First-principles data

MgO in Fm-3m, B on Mg's site next to a vacancy of O, charge 0, spin 1/2, about Cs symmetry, nucleus: Mg with 5 O at 2.04 to 2.11 Å, 3.9 Å from the atom with the most spin by r²SCAN on HSE06 geometries (remark: the isotropic part lacks core polarization) → isotropic HFCC of magnesium-25 -27.0 MHz, b(²⁵Mg) = (A∥ − a)/2 -1.88 MHz